clean GaP(001)-2×4 with mixed dimers, reaction CBr4(g) → CBr3* + Br* (dissociative adsorption; CBr3 goes to the P atom and Br to the Ga atom) at the two atoms of one dimer (bare Ga and bare P), 2.36 nm² cell; r²SCAN+rVV10; r(C-P), bond formed, in the product geometry: 1.85 Å; r(Br-Ga), bond formed, in the product geometry: 2.33 Å